Computed values

Compound  Space group  Functional  Remark  Mean atomic volume [Å³/atom]
Fe2Ir3RhPt3  Cm  HSE06  not the ground state; doubtful  14.2